First-principles data

With r²SCAN, we obtain for Si diffusion along the Σ5 (001) twist grain boundary in bcc Mo (remark: this method missed its lab check) a migration barrier of the pair of substitutional Si and a vacancy on Mo sites (along [310]) of 1.38 eV, a migration barrier of the pair of substitutional Si and a vacancy on Mo sites (along [-130]) of 1.38 eV, a migration barrier of the Si interstitial or interstitialcy (along [310]) of 1.69 eV and a migration barrier of the Si interstitial or interstitialcy (along [-130]) of 1.69 eV.